DFT results

Within r2SCAN, HfPd2Cu (space group I4/mmm, tetragonal) is found to have an electronic density of states near the Fermi level (within about 0.2 eV) of 0.362 states/eV per atom, a mean magnitude of the group velocity on the Fermi surface of 5.604 10⁵ m/s, a directionally averaged bare plasma frequency of 4.713 eV, a bare in-plane plasma frequency ωp,ab of 4.479 eV, a bare c-axis plasma frequency ωp,c of 5.149 eV and a direction-averaged resistivity scaling figure of merit (ρ0λ) of 13.95 10⁻¹⁶ Ω m².
Within r²SCAN+rVV10+SOC, Si5Ge3Sn2 (space group R3m, rhombohedral) (at 1 GPa) is found to have an electronic density of states near the Fermi level (within about 0.2 eV) of 0.055 states/eV per atom.
Within LDA, Mg3PtGa3Ge2 (space group P-62m, hexagonal) is found to have an electronic density of states near the Fermi level (within about 0.2 eV) of 0.163 states/eV per atom.
Within MS2, ScPdGa5 (space group P4/mmm) is found to have an electronic density of states near the Fermi level (within about 0.2 eV) of 0.334 states/eV per atom.
Within HSE06, Sc2AsTe (space group P63/mmc, hexagonal) is found to have an electronic density of states near the Fermi level (within about 0.2 eV) of 0.440 states/eV per atom.
Within HSEsol, Zr4Mo (space group I4/m, tetragonal) is found to have an electronic density of states near the Fermi level (within about 0.2 eV) of 0.953 states/eV per atom.
Within LDA, molybdenum tetraphosphide (space group C2/m, monoclinic) is found to have an electronic density of states near the Fermi level (within about 0.2 eV) of 0.335 states/eV per atom.
ZrTiNi2Ge4 (space group P4mm, tetragonal) was studied in PBEsol+SOC, where its electronic density of states near the Fermi level (within about 0.2 eV) equals 0.703 states/eV per atom.
TiRuNiAl (space group F-43m, cubic) (constrained to the TiRuRhAl lattice) was studied in MS2, where its electronic density of states near the Fermi level (within about 0.2 eV) equals 0.410 states/eV per atom, its mean magnitude of the group velocity on the Fermi surface equals 3.504 10⁵ m/s, its spin polarisation of the electronic states near the Fermi level equals 61.63 % and its largest local spin magnetic moment μ_spin equals 0.659 μ_B.
Within optB88-vdW, potassium hexafluoroplatinate(V) (space group R-3, rhombohedral) is found to have an electronic density of states near the Fermi level (within about 0.2 eV) of 1.252 states/eV per atom.
CaCuRuGe2 (space group I-4m2, tetragonal) was studied in GAM, where its electronic density of states near the Fermi level (within about 0.2 eV) equals 0.620 states/eV per atom.
Within HSE06, Cd2Sn2SSe2Te (space group Pmm2, orthorhombic) is found to have an electronic density of states near the Fermi level (within about 0.2 eV) of 0.159 states/eV per atom.
In2Al2PSb3 (space group P3m1) was studied in SCAN, where its electronic density of states near the Fermi level (within about 0.2 eV) equals 0.045 states/eV per atom.
ZnNbF6 (space group P312, trigonal) (+1.6% (0001) biaxial strain) was studied in r2SCAN, where its electronic density of states near the Fermi level (within about 0.2 eV) equals 1.641 states/eV per atom, its strain energy Es equals 1.643 meV/atom and its mean in-plane stress (negative in compression) equals 1.035 GPa.
ZrAl3-type Pd3In (space group I4/mmm) (+1% biaxial strain in the (100) plane) was studied in OFR2 (remark: doubtful: the average over energy may be far from the value at the Fermi level itself, and can even change the other way), where its electronic density of states near the Fermi level (within about 0.2 eV) equals 0.457 states/eV per atom.
Ti2SbP (space group P63/mmc, hexagonal) (constrained to the Zr2SbP lattice) was studied in SCAN+rVV10, where its electronic density of states near the Fermi level (within about 0.2 eV) equals 0.478 states/eV per atom.
VSe (space group P63/mmc) (+2% uniaxial strain along [0001]) was studied in r²SCAN-L (remark: not the ground state), where its electronic density of states near the Fermi level (within about 0.2 eV) equals 0.302 states/eV per atom, its mean magnitude of the group velocity on the Fermi surface equals 2.526 10⁵ m/s, its spin polarisation of the electronic states near the Fermi level equals 15.18 % and its largest local spin magnetic moment μ_spin equals 2.570 μ_B.
Within r2SCAN, Pd4Si (space group Cmmm, orthorhombic) is found to have an electronic density of states near the Fermi level (within about 0.2 eV) of 0.376 states/eV per atom.
Within r2SCAN, SrMgZnAl2 (space group Imm2) is found to have an electronic density of states near the Fermi level (within about 0.2 eV) of 0.365 states/eV per atom, a directionally averaged bare plasma frequency of 5.113 eV and a direction-averaged resistivity scaling figure of merit (ρ0λ) of 15.49 10⁻¹⁶ Ω m².
Within PBEsol, NbCuSe2 (space group P63mc, hexagonal) is found to have an electronic density of states near the Fermi level (within about 0.2 eV) of 0.073 states/eV per atom.
Within optB86b-vdW, SnSi2 (space group Imma) (at 1 GPa) is found to have an electronic density of states near the Fermi level (within about 0.2 eV) of 0.115 states/eV per atom.
WIr2 (space group Cmcm, orthorhombic) (constrained to the WNi2 lattice) was studied in r2SCAN, where its electronic density of states near the Fermi level (within about 0.2 eV) equals 0.520 states/eV per atom, its directionally averaged bare plasma frequency equals 5.770 eV and its direction-averaged resistivity scaling figure of merit (ρ0λ) equals 8.964 10⁻¹⁶ Ω m².
Within WC, YHfN2 (space group R-3m, rhombohedral) is found to have an electronic density of states near the Fermi level (within about 0.2 eV) of 0.222 states/eV per atom and a mean magnitude of the group velocity on the Fermi surface of 8.810 10⁵ m/s.
TiAg2 (space group P6/mmm, hexagonal) was studied in MS2, where its electronic density of states near the Fermi level (within about 0.2 eV) equals 0.785 states/eV per atom and its mean magnitude of the group velocity on the Fermi surface equals 4.054 10⁵ m/s.